Formula, Case, Method, Remark, Thermochemical threshold at 0 K [eV]
Br⁻ production by DEA to gas-phase SeO2Br2 with SeO2Br as the neutral fragment, -, PBE0-D3(BJ)//ωB97X-D3(BJ), not checked against measurements, -1.77
the gas-phase ion-pair formation e⁻ + AlMe2(NH3) → AlMe(NH3)⁺ + CH3⁻ + e⁻, -, B2GP-PLYP-D3(BJ)//ωB97X-D3(BJ), not checked against measurements, 8.49
"gas-phase dissociative ionization e⁻ + 1,4-C6H4(NH2)2 → C6H7N2 (SMILES [NH]c1ccc(N)cc1) + H⁺ + 2 e⁻", "parent molecule: 1,4-diaminobenzene", PBE0-D3(BJ)//ωB97X-D3(BJ), -, 17.16
gas-phase dissociative ionization e⁻ + SnMe3(OH) → SnMe2(OH) + CH3⁺ + 2 e⁻, -, B2GP-PLYP-D3(BJ)//ωB97X-D3(BJ), not checked against measurements, 12.64
gas-phase dissociative ionization e⁻ + BCl2(dmae) → BCl(dmae)⁺ + Cl + 2 e⁻, dmae: 2-dimethylaminoethoxo, ωB97M-V//ωB97X-D3(BJ), not checked against measurements, 9.42
MoCl2⁻ + NH2 channel of dissociative attachment to MoCl2(NH2) in the gas phase, -, PBE0-D3(BJ)//ωB97X-D3(BJ), not checked against measurements, 1.22
gas-phase dissociative ionization e⁻ + CHF2CH2 → CH2=CF2 + H⁺ + 2 e⁻, "parent molecule: 2,2-difluoroethyl radical", ωB97M-V//ωB97X-D3(BJ), not checked against measurements, 14.93
the gas-phase dissociative ionization e⁻ + TeHF → TeF⁺ + H + 2 e⁻, -, B2GP-PLYP-D3(BJ)//ωB97X-D3(BJ), not checked against measurements, 11.63
electron-impact fragmentation of BCl(OH2) gas into the anion BCl⁻ and the cation H2O⁺, -, PBE0-D3(BJ)//ωB97X-D3(BJ), not checked against measurements, 12.42
gas-phase dissociative electron attachment e⁻ + i-C3F7CN → CF3CF(CF2)CN + F⁻, parent molecule: heptafluoroisobutyronitrile, PBE0-D3(BJ)//ωB97X-D3(BJ), not checked against measurements, 1.89
the gas-phase dissociative electron attachment e⁻ + RuO3F2 → RuO3F⁻ + F, -, B2GP-PLYP-D3(BJ)//ωB97X-D3(BJ), not checked against measurements, -2.44
the gas-phase ion-pair formation e⁻ + In(EtCp)Me2 → In(EtCp)Me⁺ + CH3⁻ + e⁻, -, r²SCAN-D4//ωB97X-D3(BJ), not checked against measurements, 8.20
the gas-phase dissociative ionization e⁻ + Ru(EtCp)Et(CO)2 → Ru(EtCp)Et(CO) + CO⁺ + 2 e⁻, -, PBE0-D3(BJ)//ωB97X-D3(BJ), not checked against measurements, 15.62
the gas-phase ion-pair formation e⁻ + PhCN → C7H4N⁺ (SMILES N#Cc1[c]cccc1) + H⁻ + e⁻, parent molecule: benzonitrile, CCSD(T)//ωB97X-D3(BJ), not checked against measurements, 13.19
H⁻ production by DEA to gas-phase HCNH with HCN as the neutral fragment, parent molecule: iminomethyl radical, CCSD(T)//ωB97X-D3(BJ), not checked against measurements, -0.01
gas-phase dissociative electron attachment e⁻ + Rh(allyl)3 → Rh(allyl)2 + allyl⁻, -, ωB97M-V//ωB97X-D3(BJ), not checked against measurements, 1.55